Computed values

## Cs2H2O4Si [P-1, triclinic]
HSE06 hybrid DFT results
theoretical least direct gap: 5.64 eV
theoretical band gap with spin-orbit coupling: 5.59 eV

## Tl2Zn(H2P2O7)2·2H2O [P-1, triclinic]
r2SCAN meta-GGA results
distance to the next valence band: 0.07 eV